Computed values

Ca4SeSF4 [Cmmm]
functional: LDA
remark: doubtful: it includes the strain energy of another functional's geometry
energy of mixing from Ca2SeF2 and Ca2SF2 in the I4/mmm structure: 3.343 meV/atom